Calculated properties

| Formula | Symmetry | System | Theory | Calculated bandgap [eV] |
|---|---|---|---|---|
| IrRu5 | Cmmm | at 9 GPa | DFT (PBEsol) | 0.00 |